When SnBe₂SiP₄ in I-4, No. 82 is calculated with DFT-PBEsol, the elastic constant C13 is 58.09 GPa, the elastic constant C33 is 143.8 GPa, the elastic constant C44 is 71.23 GPa, the Poisson's ratio (Hill average) is 0.225, the longitudinal speed of sound in a polycrystal is 7.030 km/s and the transverse speed of sound in a polycrystal is 4.187 km/s.
We ran DFT-HSE06 on Al₂Ag₂La in I4/mmm, No. 139 (+3% [110] uniaxial strain) and found that its density of states within about 0.2 eV of the Fermi level is 0.437 states/eV per atom, its energy relative to the unstrained cell is 4.573 meV/atom and its uniaxial stress, positive in tension is 2.119 GPa.
We ran DFT-PBEsol on Cd₂HgBeS₄ in R3m, No. 160 and found that its mean electron effective mass is 0.12 m_e.
We ran DFT (LDA) on calcium metavanadate (CaV₂O₆) in C2/m, No. 12 and found that its calculated smallest direct gap is 2.766 eV.